Computed values

[DFT-PBE] nickeline (NiAs) (P63/mmc): near-Fermi-level density of states (DOS, window half-width ≈ 0.2 eV) = 0.556 states/eV per atom, avg. Fermi velocity vF = 5.529 10⁵ m/s
[SevenNet-l3i5 (machine-learned potential)] InGa2AlO6 (Cm): isotropic shear modulus μ (Hill approximation) = 43.19 GPa, Young's modulus E in the Hill approximation = 117.4 GPa, polycrystalline Poisson's ratio ν (Hill average) = 0.359, isotropic aggregate VP = 6.030 km s⁻¹, vt (polycrystal) = 2.825 km s⁻¹, elastic Debye temperature θD = 418.5 K
[DFT (LDA)] cubic CdS (F-43m): polycrystalline Poisson's ratio ν (Hill average) = 0.377, isotropic aggregate VP = 4.311 km s⁻¹, vt (polycrystal) = 1.918 km s⁻¹, elastic Debye temperature θD = 223.2 K [experimental value: CdS (P63mc): Poisson's ratio = 0.38, transverse speed of sound = 1.8 km/s (300 K), Debye temperature = 219 K; CdS (hexagonal, point group 6mm, P63mc): longitudinal speed of sound = 4500 m/s (single crystal, extensional mode)]
[DFT-PBEsol] Rb2K3Cl5 (C2/m), (001) plane strained biaxially by +2%: V/N = 28 A^3/atom
[DFT (LDA)] HfSiC2 (P3m1), +0.75% shear deformation between [1-100] and [0001]: calculated smallest valence-to-conduction band gap at the same k-point = 1.161 eV
[PET-OMat-S (machine-learned potential)] Ta3Nb2C5 (C2/m), (001) plane strained biaxially by +1.2%: V/N = 11 A^3/atom
[EAM (force field)] TiMoCoAl (F-43m): isotropic aggregate VP = 5.035 km s⁻¹, vt (polycrystal) = 2.127 km s⁻¹, elastic Debye temperature θD = 285.6 K
[rVV10] 1T-WTe2 (P-3m1): near-Fermi-level density of states (DOS, window half-width ≈ 0.2 eV) = 0.376 states/eV per atom, avg. Fermi velocity vF = 3.552 10⁵ m/s, isotropic shear modulus μ (Hill approximation) = 20.67 GPa, Young's modulus E in the Hill approximation = 52.75 GPa, energy per atom referenced to the Pmn21 structure = 221.0 meV/atom, polycrystalline Poisson's ratio ν (Hill average) = 0.276 [experimental value: WTe2 (Pmn21): Young's modulus = 149.1 GPa (monolayer)]